hydrogen-terminated silicon (100)-(2×1) with singly capped dimer atoms and 1.7 × 10¹⁴ cm⁻² of iodine in place of hydrogen, recoil ejection of I from the surface, outermost I atom with 1 I-Si bond to the surface, recoil along the outward surface normal, 1.18 nm² cell, 0 K
functional: r²SCAN molecular dynamics
remark: this method missed its lab check on differences between elements' cohesive energies
recoil ejection threshold: 4.15 eV
ratio of threshold recoil energy to frozen-atom removal energy: 1.35

TiC(100) surface without adsorbates, recoil ejection of Ti from the surface, momentum imparted along the outward normal to Ti lying 0.10 Å below the uppermost atom and held to the surface by 5 Ti-C bonds, 0.75 nm² surface cell at 0 K
functional: r²SCAN molecular dynamics
remark: not checked against measurements; the free atom's calculated spin isn't the real one's
recoil ejection threshold: 15.7 eV
ratio of threshold recoil energy to frozen-atom removal energy: 1.17

amorphous HfO2 with 6.7 OH per nm², then modified (added HF: 1.7 per nm²), recoil ejection of HfF(OH) from the surface, whole HfF(OH) group kicked along the outward surface normal, 4 Hf–O bonds to the surface, group's Hf atom 2.06 Å below the topmost atom, 1.19 nm² cell, 0 K
functional: r²SCAN molecular dynamics
remark: not checked against measurements; may be off, as the trajectory didn't conserve energy well; may be lower, as a weaker kick's trajectory was cut short; a learned potential made the glass; the threshold for a recoil of one of its atoms alone could be quite different
threshold recoil energy for ejection of Hf as HfF(OH)3: 10.4 eV

diamond(111), with one H on each top C atom, recoil ejection of C from the surface, surface-normal outward recoil, C with 4 C-C bonds to the surface, 1.59 Å below the topmost atom, lateral cell 0.88 nm², 0 K
functional: r²SCAN molecular dynamics
remark: this method missed its lab check on differences between elements' cohesive energies
recoil ejection threshold: 25.0 eV
ratio of threshold recoil energy to frozen-atom removal energy: 1.65

clean Ru(0001) surface after addition of 15.9 Cl/nm², recoil ejection of Cl from the surface, outermost Cl atom with 1 Cl-Ru bond to the surface, recoil along the outward surface normal, 0.76 nm² cell, 0 K
functional: r²SCAN molecular dynamics
remark: this method missed its lab check on differences between elements' cohesive energies; may be off, as the trajectory didn't conserve energy well
recoil ejection threshold: 3.41 eV
ratio of threshold recoil energy to frozen-atom removal energy: 1.26

clean Mo(110) surface after addition of 1.2 H/nm², recoil ejection of Mo from the surface, 0 K, 0.84 nm² cell, Mo kicked outward along the normal, 10 Mo-Mo and 1 Mo-H bonds to the surface, 1.11 Å below the topmost atom
functional: r²SCAN molecular dynamics
remark: this method missed its lab check on differences between elements' cohesive energies; it passes close to another atom
recoil ejection threshold: 7.65 eV
ratio of threshold recoil energy to frozen-atom removal energy: 1.04

TiN(111), with a full layer of F in the places of the next N, recoil ejection of F from the surface, momentum imparted along the outward normal to F lying 0.02 Å below the uppermost atom and held to the surface by 3 F-Ti bonds, 0.93 nm² surface cell at 0 K
functional: r²SCAN molecular dynamics
remark: not checked against measurements
recoil ejection threshold: 6.92 eV
ratio of threshold recoil energy to frozen-atom removal energy: 1.08

monolayer of MoS2, then modified (S replaced by F: 2.9 per nm²), recoil ejection of MoF from the surface, kick along the outward normal to the group MoF as a whole with ligands that it shared with its neighbours, which has 5 Mo-S and 1 F-Mo bonds to the surface and whose Mo lies 1.53 Å below the highest atom, 1.40 nm² cell at 0 K
functional: r²SCAN molecular dynamics
remark: not checked against measurements; it probably has to squeeze past another atom; the threshold for a recoil of one of its atoms alone could be quite different
recoil ejection threshold: 13.9 eV
ratio of threshold recoil energy to frozen-atom removal energy: 1.25